According to HSE06 (partly with r²SCAN force constants) + T-matrix and Boltzmann transport, the N$_{C}$ defect in cubic diamond (carbon) (charge +1, defect conc. 1E20 cm-3, w/o free-carrier scattering) (remark: the same calculation in r2SCAN missed its lab check on dopants that give free carriers) has a reduction of the lattice thermal conductivity at 300 K of 17 % and an added thermal resistivity at 300 K of 0.081 m K/kW.

At the r²SCAN + T-matrix and Boltzmann transport level, the Sb$_{C}$ defect in 4H-silicon carbide (4H structure, orientationally averaged, h site of the C sublattice, charge-neutral, 1 unpaired spin, 1×10²⁰ defects per cm³) (remark: this method missed its lab check; leaves out scattering by the defect's spin or reorientation) shows a reduction of the lattice thermal conductivity at 300 K of 66 % and an added thermal resistivity at 300 K of 4.6 m K/kW.

According to HSE06 (partly with r²SCAN force constants) + T-matrix and Boltzmann transport, the O$_{i}$ defect in cubic boron nitride (charge -2, defect conc. 1E20 cm-3, w/o free-carrier scattering) (remark: the same calculation in r2SCAN missed its lab check on dopants that give free carriers; the defect's scattering is probably a little low) has a reduction of the lattice thermal conductivity at 300 K of 64 % and an added thermal resistivity at 300 K of 1.9 m K/kW.

According to HSE06 (partly with r²SCAN force constants) + T-matrix and Boltzmann transport, the Se$_{N}$ defect in aluminum nitride (direction-averaged, q = -1, n$_{def}$ = 1e20 cm⁻³, carrier-phonon scattering not included) (remark: the same calculation in r2SCAN missed its lab check on dopants that give free carriers; the defect's scattering is probably a little low) has a reduction of the lattice thermal conductivity at 300 K of 66 % and an added thermal resistivity at 300 K of 5.8 m K/kW.